Simulation summary

1. anti-rutile dititanium nitride, uniaxial ε_[110] = +2.4%, ε$_{⊥}$ = 0: DFT (PBEsol) electron-phonon interaction constant lambda 0.355, conduction-electron mean free path at 300 K 5.693 nm
2. yttrium phosphide (Fm$\bar{3}$m): DFT (PBEsol) electron-phonon interaction constant lambda 0.107, conduction-electron mean free path at 300 K 30.43 nm
3. AuIn2 (Fm-3m), -2% uniaxial strain along [110]: DFT (PBEsol) electron-phonon interaction constant lambda 0.386, conduction-electron mean free path at 300 K 15.73 nm
4. B2 MgY: DFT (r2SCAN) electron-phonon interaction constant lambda 0.388, conduction-electron mean free path at 300 K 4.066 nm